Calculated properties

1. InSb3Se3Te3, neutral Te-on-Se antisite defect (site 2 of 3) in a sheet, 20-atom simulation cell: optB88-vdW valence band maximum below the vacuum level 5.3 eV
2. InAlN2 in I-42d, (110) surface, 8.3 Å film: PBE+rVV10L valence band maximum below the vacuum level 5.3 eV
3. wurtzite indium monoantimonide, (10-10) facet, t_film = 15.9 Å: r2SCAN meta-GGA valence band maximum below the vacuum level 4.7 eV; vs measured: InSb (F-43m): ionisation energy 4.8 eV (photoemission threshold)
4. wolframite indium orthotantalate, (001) facet, t_film = 10.3 Å: r2SCAN+rVV10 valence band maximum below the vacuum level 7.1 eV
5. SnPtS4 in Imma, (110) facet, t_film = 5.1 Å: PBE0@PBE valence band maximum below the vacuum level 6.6 eV
6. Ge2N2O in Cmc21, (110) surface, 19.7 Å film: r2SCAN meta-GGA valence band maximum below the vacuum level 6.9 eV
7. ordered AlSe0.5S0.5 in Pmn21, (100) facet, t_film = 7.5 Å: DFT (PBE) valence band maximum below the vacuum level 5.3 eV
8. NaZnAs in P4/nmm, (100) surface, 10.3 Å film: DFT (PBEsol) valence band maximum below the vacuum level 3.7 eV
9. LiInO2 in R-3m, (11-20) surface, 6.4 Å film: DFT (PBEsol) valence band maximum below the vacuum level 5.6 eV
10. ordered Si0.5Sn0.5 in R-3m, (0001) facet, H-terminated 6.9 Å slab: DFT-LDA valence band maximum below the vacuum level 4.8 eV
11. delafossite CuRhO2, (11-20) facet, t_film = 4.6 Å: PW91 valence band maximum below the vacuum level 4.5 eV
12. Hf2Pt2Se3S5, sheet: r2SCAN+rVV10 valence band maximum below the vacuum level 6.0 eV
13. Ge5Si in Imm2, (100) facet, H-terminated 4.0 Å slab: DFT (PBE) valence band maximum below the vacuum level 4.9 eV
14. zinc-blende Si0.5Ge0.5 in F-43m, (110) facet, H-terminated 3.9 Å slab: r2SCAN meta-GGA valence band maximum below the vacuum level 5.1 eV
15. InGaO3 in R-3, (0001) facet, t_film = 4.7 Å: PBE0@PBE valence band maximum below the vacuum level 7.0 eV
16. YScInN3 in I4mm, (110) facet, t_film = 4.7 Å: r2SCAN meta-GGA valence band maximum below the vacuum level 3.7 eV
17. InAlPAs in P3m1, (11-20) facet, t_film = 6.2 Å: rev-vdW-DF2 valence band maximum below the vacuum level 5.5 eV
18. Mo3SeS5 in Cm, freestanding sheet, 1 monolayer: vdW-DF-cx (remark: doubtful) valence band maximum below the vacuum level 5.8 eV
19. GeMg2Se3 in P-3m1, (11-20) facet, t_film = 7.9 Å: HSE06 hybrid DFT valence band maximum below the vacuum level 5.3 eV
20. AlB2P3 in P3m1, (11-20) facet, t_film = 3.4 Å: DFT (PBE) valence band maximum below the vacuum level 5.7 eV
21. rock-salt lead monoselenide in Fm-3m, (001) facet, t_film = 15.6 Å: HSE06 hybrid DFT valence band maximum below the vacuum level 4.8 eV
22. Sn3PbO4, sheet: DFT (PBE) (remark: doubtful) valence band maximum below the vacuum level 5.4 eV
23. SnCdSSe in R3m, sheet, 2 layers: HSE06@PBE (remark: doubtful) valence band maximum below the vacuum level 5.7 eV
24. M'-yttrium orthotantalate in P2/c, (010) facet, t_film = 16.3 Å: DFT (PBEsol) valence band maximum below the vacuum level 7.6 eV